- CaMg30TiO32 (P4/mmm, No. 123): r²SCAN+U electron effective mass for density of states calculations 0.26 m₀, effective density of states at the conduction band edge at room temperature 3.4e+18 cm^-3, energy of the next same-spin conduction band above the lowest conduction band 0.43 eV, ΔE from CBM to opposite-spin CBM 0.04 eV, valence band DOS mass 20 m₀, valence band effective density of states Nv at room temperature 2.3e+21 cm^-3
- C10H10Br2Cl4CuN2 (C2/c, No. 15): r²SCAN+rVV10 electron effective mass for density of states calculations 10 m₀, effective density of states at the conduction band edge at room temperature 8.2e+20 cm^-3, energy of the next same-spin conduction band above the lowest conduction band 0.00 eV, ΔE from CBM to opposite-spin CBM 1.65 eV, hole effective mass 31 m₀, valence band DOS mass 12 m₀
- BaLaCuO4 (I4mm, No. 107): DFT (r2SCAN) electron effective mass for density of states calculations 2.9 m₀, effective density of states at the conduction band edge at room temperature 1.3e+20 cm^-3, energy of the next same-spin conduction band above the lowest conduction band 0.20 eV, hole effective mass 0.48 m₀, valence band DOS mass 1.8 m₀, valence band effective density of states Nv at room temperature 6.1e+19 cm^-3
- SrNpBr6 (R-3, No. 148): r²SCAN+rVV10 electron effective mass for density of states calculations 6.3 m₀, effective density of states at the conduction band edge at room temperature 3.9e+20 cm^-3, energy of the next same-spin conduction band above the lowest conduction band 0.00 eV, ΔE from CBM to opposite-spin CBM 0.65 eV, hole effective mass 5.0 m₀, valence band DOS mass 4.8 m₀
- Tl2CuZnF6 (I4/mmm): DFT (r2SCAN) electron effective mass for density of states calculations 19 m₀, effective density of states at the conduction band edge at room temperature 2.1e+21 cm^-3, energy of the next same-spin conduction band above the lowest conduction band 2.55 eV, hole effective mass 2.9 m₀, valence band DOS mass 3.2 m₀, valence band effective density of states Nv at room temperature 1.5e+20 cm^-3
- SrFeSn(PO4)3 (R-3, No. 148): r²SCAN+U electron effective mass for density of states calculations 44 m₀, effective density of states at the conduction band edge at room temperature 7.3e+21 cm^-3, energy of the next same-spin conduction band above the lowest conduction band 0.00 eV, hole effective mass 13 m₀, valence band DOS mass 16 m₀, valence band effective density of states Nv at room temperature 1.6e+21 cm^-3
- In4SnS4 (Pa-3, No. 205): r²SCAN+rVV10 electron effective mass for density of states calculations 0.19 m₀, effective density of states at the conduction band edge at room temperature 2.1e+18 cm^-3, gap to the next-higher conduction band 0.68 eV, hole effective mass 1.7 m₀, valence band DOS mass 3.4 m₀, valence band effective density of states Nv at room temperature 1.5e+20 cm^-3
- RbTlBr2 (P4/mmm): r²SCAN+rVV10 electron effective mass for density of states calculations 0.27 m₀, effective density of states at the conduction band edge at room temperature 3.5e+18 cm^-3, gap to the next-higher conduction band 1.34 eV, hole effective mass 0.49 m₀, valence band DOS mass 0.46 m₀, valence band effective density of states Nv at room temperature 7.7e+18 cm^-3
- iron orthoniobate (Pnc2, No. 30): r²SCAN+U electron effective mass for density of states calculations 12 m₀, effective density of states at the conduction band edge at room temperature 1.1e+21 cm^-3, energy of the next same-spin conduction band above the lowest conduction band 0.00 eV, hole effective mass 1.9 m₀, valence band DOS mass 3.3 m₀, valence band effective density of states Nv at room temperature 1.5e+20 cm^-3
- Cs3Ca2HgF9 (P-3m1, No. 164): DFT (r2SCAN) electron effective mass for density of states calculations 1.3 m₀, effective density of states at the conduction band edge at room temperature 3.6e+19 cm^-3, gap to the next-higher conduction band 3.52 eV, hole effective mass 15 m₀, valence band DOS mass 24 m₀, valence band effective density of states Nv at room temperature 3e+21 cm^-3
- C9H7NS2 (P21/c, No. 14): r²SCAN+rVV10 electron effective mass for density of states calculations 5.8 m₀, effective density of states at the conduction band edge at room temperature 3.5e+20 cm^-3, gap to the next-higher conduction band 0.00 eV, hole effective mass 19 m₀, valence band DOS mass 12 m₀, valence band effective density of states Nv at room temperature 1e+21 cm^-3
- PSe (P21/c, No. 14): r²SCAN+rVV10 electron effective mass for density of states calculations 3.0 m₀, effective density of states at the conduction band edge at room temperature 1.3e+20 cm^-3, gap to the next-higher conduction band 0.00 eV, hole effective mass 3.9 m₀, valence band DOS mass 8.8 m₀, valence band effective density of states Nv at room temperature 6.5e+20 cm^-3